{"compound": "MoP", "space_group": "P-6m2", "method": "DFT (LDA)", "average DOS within approximately ±0.2 eV of the Fermi level [states/eV per atom]": 0.379, "mean Fermi velocity ⟨v_F⟩ [10⁵ m/s]": 6.383}
{"compound": "GaCaLi", "space_group": "P-6m2", "method": "DFT (LDA)", "average DOS within approximately ±0.2 eV of the Fermi level [states/eV per atom]": 0.837}